LaFeRuGe2 (I-4m2); r²SCAN; EFG V_zz (Ru) -1.58 ×10²¹ V/m²; EFG asymmetry parameter η at the Ru site 0.26; magnitude of the Ru quadrupole coupling constant 17.5 MHz; highest nuclear quadrupole resonance frequency of ruthenium 5.19 MHz; EFG V_zz (Ge) 8.57 ×10²¹ V/m²; EFG asymmetry parameter η at the Ge site 0.09
CaCoZnGa2 (P4/mmm); r²SCAN; EFG V_zz (Ga) -16.3 ×10²¹ V/m²; EFG asymmetry parameter η at the Ga site 0.15; magnitude of the Ga quadrupole coupling constant 67.5 MHz; highest nuclear quadrupole resonance frequency of gallium 33.9 MHz
A7 P (R-3m); r²SCAN+rVV10; EFG V_zz (P) -2.84 ×10²¹ V/m²; EFG asymmetry parameter η at the P site 0.00
ErAuAl (Pnma); r²SCAN; EFG V_zz (Al) 1.82 ×10²¹ V/m²; EFG asymmetry parameter η at the Al site 0.20; magnitude of the Al quadrupole coupling constant 6.46 MHz; highest nuclear quadrupole resonance frequency of aluminum 1.92 MHz
YAgBi2 (P4/nmm); r²SCAN+rVV10; EFG V_zz (Y) 0.75 ×10²¹ V/m²; EFG asymmetry parameter η at the Y site 0.00; EFG V_zz (Ag) 0.18 ×10²¹ V/m²; EFG asymmetry parameter η at the Ag site 0.00
La2Fe2Ge2C (C2/m); r²SCAN; EFG V_zz (Ge) 10.9 ×10²¹ V/m²; EFG asymmetry parameter η at the Ge site 0.57; magnitude of the Ge quadrupole coupling constant 51.5 MHz; highest nuclear quadrupole resonance frequency of germanium 8.35 MHz; EFG V_zz (C) -2.41 ×10²¹ V/m²; EFG asymmetry parameter η at the C site 0.22
LiNb3O8 (Cmcm); r²SCAN; EFG V_zz (Li) 0.36 ×10²¹ V/m²; EFG asymmetry parameter η at the Li site 0.09; magnitude of the Li quadrupole coupling constant 0.345 MHz; highest nuclear quadrupole resonance frequency of lithium 0.173 MHz
BaCaBi (I4/mmm); r²SCAN+rVV10; EFG V_zz (Ba) -0.58 ×10²¹ V/m²; EFG asymmetry parameter η at the Ba site 0.00; magnitude of the Ba quadrupole coupling constant 3.31 MHz; highest nuclear quadrupole resonance frequency of barium 1.66 MHz; EFG V_zz (Ca) -0.74 ×10²¹ V/m²; EFG asymmetry parameter η at the Ca site 0.25
Ho3FeB7 (Cmcm); r²SCAN; EFG V_zz (Fe) 2.23 ×10²¹ V/m²; EFG asymmetry parameter η at the Fe site 0.95
La5GeSe4 (I4/m); r²SCAN+rVV10; EFG V_zz (Ge) 2.78 ×10²¹ V/m²; EFG asymmetry parameter η at the Ge site 0.00; magnitude of the Ge quadrupole coupling constant 13.2 MHz; highest nuclear quadrupole resonance frequency of germanium 2.20 MHz; EFG V_zz (Se) 1.31 ×10²¹ V/m²; EFG asymmetry parameter η at the Se site 0.52
BaCu2GeSe4 (I222); r²SCAN+rVV10; EFG V_zz (Ba) 4.47 ×10²¹ V/m²; EFG asymmetry parameter η at the Ba site 0.42; magnitude of the Ba quadrupole coupling constant 25.5 MHz; highest nuclear quadrupole resonance frequency of barium 13.1 MHz; EFG V_zz (Cu) -7.99 ×10²¹ V/m²; EFG asymmetry parameter η at the Cu site 0.05
SrCPH6I3 (Pm); r²SCAN; EFG V_zz (Sr) -0.95 ×10²¹ V/m²; EFG asymmetry parameter η at the Sr site 0.08; magnitude of the Sr quadrupole coupling constant 7.04 MHz; highest nuclear quadrupole resonance frequency of strontium 1.17 MHz; EFG V_zz (C) 1.77 ×10²¹ V/m²; EFG asymmetry parameter η at the C site 0.08
YZrRh2 (P4/mmm); r²SCAN; EFG V_zz (Y) 4.78 ×10²¹ V/m²; EFG asymmetry parameter η at the Y site 0.00; EFG V_zz (Zr) -1.10 ×10²¹ V/m²; EFG asymmetry parameter η at the Zr site 0.00; magnitude of the Zr quadrupole coupling constant 4.69 MHz; highest nuclear quadrupole resonance frequency of zirconium 1.41 MHz
ScIrSi (P-62m); r²SCAN; EFG V_zz (Sc) -0.99 ×10²¹ V/m²; EFG asymmetry parameter η at the Sc site 0.30; magnitude of the Sc quadrupole coupling constant 5.28 MHz; highest nuclear quadrupole resonance frequency of scandium 1.12 MHz
SrIrF6·2H2O (P21/c); r²SCAN; EFG V_zz (Sr) 3.20 ×10²¹ V/m²; EFG asymmetry parameter η at the Sr site 0.34; magnitude of the Sr quadrupole coupling constant 23.6 MHz; highest nuclear quadrupole resonance frequency of strontium 3.90 MHz
Ba2Ag(PO4)2 (C2/m); r²SCAN; EFG V_zz (Ag) 5.65 ×10²¹ V/m²; EFG asymmetry parameter η at the Ag site 0.55; EFG V_zz (Ba) 6.89 ×10²¹ V/m²; EFG asymmetry parameter η at the Ba site 0.51; magnitude of the Ba quadrupole coupling constant 39.3 MHz; highest nuclear quadrupole resonance frequency of barium 20.5 MHz